{"compound": "α-cristobalite SiO2", "method": "PBE+D3(BJ)", "remark": "doubtful: it includes the strain energy of another functional's geometry", "energy relative to the P6322 structure [meV/atom]": -8.82}